We ran HSE06 on monoclinic Al4AsInPSb3 (Cm) and found that its ΔH_mix relative to InAl4AsSb4 (Imm2) and InAl4AsP4 (Imm2) is 31.01 meV atom⁻¹.